First-principles data

Crystal & Case & Theory & Remark & Log10 of the equilibrium fractional coverage by the intact molecule, ignoring reactions (250 °C) \\
\hline
a-SiO$_2$ (4.1 OH/nm²) & trimethylaluminium adsorbed on a full inhibitor layer of acetic acid (bound by AcOH + OH* → C2H3O2* + H2O; 3.4 per nm²), less one molecule per cell,, surface cell area 1.45 nm², p = 10 Pa & transition-state theory on optB88-vdW//r2SCAN+rVV10 & not checked against measurements; one patch of a glass that a learned potential made; the slab has a lower form; with estimated vibrations & -3.5 \\